With r2SCAN+rVV10, we obtain for CdSn<sub>2</sub>GeSeSTe<sub>2</sub> (space group Pm, no. 6) (m/n superlattice, m = 2, n = 2) a mean interatomic distance between germanium and its 3 nearest neighbouring atoms of 2.679 Å and a mean interatomic distance between cadmium and its 3 nearest neighbouring atoms of 2.832 Å.